Computed values

Pb₂Bi₂Te₅ (lead bismuth telluride) (space group P3̄m1) (T = 300 K) was studied in r2SCAN+rVV10, where its 50% thermal conductivity accumulation frequency equals 31 cm^-1 and its 90% thermal conductivity accumulation frequency equals 53 cm^-1.
B6 C1 Li1 (space group Amm2) (T = 600 K) was studied in r2SCAN, where its 50% thermal conductivity accumulation frequency equals 156 cm^-1 and its 90% thermal conductivity accumulation frequency equals 462 cm^-1.
Within r2SCAN, sillenite Bi₁₂GeO₂₀ (T = 300 K) is found to have a 50% thermal conductivity accumulation frequency of 30 cm^-1 and a 90% thermal conductivity accumulation frequency of 227 cm^-1.
SrMg₂Ga₂N₄ (strontium magnesium gallium nitride) (space group Cm) (T = 300 K) was studied in r2SCAN, where its 50% thermal conductivity accumulation frequency equals 72 cm^-1 and its 90% thermal conductivity accumulation frequency equals 264 cm^-1.